* cubic spinel CuIn5S8: the RPA on formation and cohesion (on r²SCAN's orbitals) cohesive energy by the RPA 3.41 eV per atom, formation energy by the RPA -0.73 eV per atom
* tetragonal Cs4PtAu2 intermetallic (I-42d, #122): r2SCAN (remark: with spin-orbit coupling) energy above competing phases 71 meV/atom
* orthorhombic Y2CuO4 (yttrium copper oxide) (Cmce, #64): the RPA on the spins' coupling (on r²SCAN+U's orbitals) lead of parallel spins by the RPA -172 meV per magnetic atom, coupling across one anion by the RPA -43.0 meV
* SrLa2SnTe2 (P-3m1): r2SCAN volume 36.4 Å³/atom